With PBE+D3(BJ), we obtain for P substituting for S (site 2 of 2) in Sn5S4Se6 (space group P-3m1) (8.33% P) (remark: doubtful) a total spin magnetic moment of the cell of 0.230 μ_B and a maximum local spin moment of 0.044 μ_B.

Calculations on a two-dimensional structure of PSb₄Te₅ (dopant pair: middle) with hybrid DFT (HSE06) (remark: doubtful) yield a total spin magnetic moment of the cell of 0.500 μ_B and a maximum local spin moment of 0.071 μ_B.

Calculations on a Br substitutional on Se (Br_Se) in ordered GaSe₀.₅S₀.₅ (space group #187) (1 out of 8) with DFT-LDA (remark: doubtful: the moment doesn't fit the electron count, so bands are partly filled on this k-mesh) yield a total spin magnetic moment of the cell of 0.546 μ_B and a maximum local spin moment of 0.035 μ_B.

Calculations on a Ta substitutional on W (Ta_W) in O₅TiW (space group #9) (1 out of 4) with DFT (r2SCAN) yield a total spin magnetic moment of the cell of 1 μ_B and a maximum local spin moment of 0.264 μ_B.